Calculated properties

When Nb2SeS2 (C222_1) is calculated with r2SCAN+rVV10, the volume is 19 Å³ per atom.

When VCrGe2 (Cm) is calculated with r²SCAN, the volume is 16 Å³ per atom.

We ran r2SCAN+rVV10 on Mg3(BO3)N (R3m) (no spin) and found that its volume is 10 Å³ per atom.

We ran r²SCAN on CaGa2WTe6 (P1) and found that its volume is 33 Å³ per atom.

We ran r2SCAN+rVV10 on Ni4PSe2 (P-3m1) and found that its volume is 15 Å³ per atom.

We ran r2SCAN+rVV10 on PbY2Te4 (Pnma) (no spin) and found that its volume is 34 Å³ per atom.

We ran r2SCAN+rVV10 on YRhOsS5 (C2/m) and found that its volume is 18 Å³ per atom.

We ran r²SCAN on FeHgSn2 (P1) and found that its volume is 27 Å³ per atom.